Li2SrSnTe4 (I-42m), (110) surface | r2SCAN+rVV10 | surface formation energy: 0.41 J/m²